DFT results

| Compound | Case | Functional | Remark | Result |
|---|---|---|---|---|
| amorphous InGaZnO₄ quenched at 3 K/ps | O atom (bonded to 2 In and 1 Zn; 3.20 Å from the defect) at an O vacancy (charge 0; the missing O was bonded to 1 In and 2 Ga; nearest metals Ga at 1.7 Å, In at 1.9 Å, Ga at 2.4 Å, In at 3.3 Å and Ga at 3.4 Å) | DFT (r2SCAN) | such values missed their lab check; a learned potential made the glass | quadrupole coupling C_Q of ¹⁷O 4.76 MHz; field-gradient asymmetry η 0.63 |
| a-In–Ga–Zn–O with cation ratio In:Ga:Zn = 10:1:1 | O atom (bonded to 3 In and 1 Zn; 3.24 Å from the defect) at interstitial H (charge -1; as H on metal; nearest metals In at 1.8 Å, In at 2.1 Å, Ga at 2.9 Å, In at 3.6 Å and In at 3.7 Å) | LAK on r²SCAN geometries | such values missed their lab check; a learned potential made the glass; usually not the lowest form at this charge | quadrupole coupling C_Q of ¹⁷O 2.78 MHz |
| a-InZnO (In:Zn = 1:2) | O atom (bonded to 2 In and 1 Zn; 3.33 Å from the defect) at an O vacancy (charge 0; the missing O was bonded to 2 In and 3 Zn; nearest metals Zn at 2.0 Å, In at 2.0 Å, Zn at 2.1 Å, In at 2.2 Å and Zn at 2.5 Å) | DFT (r2SCAN) | such values missed their lab check; a learned potential made the glass; it may ionize in a larger cell | quadrupole coupling C_Q of ¹⁷O 2.91 MHz; field-gradient asymmetry η 0.48 |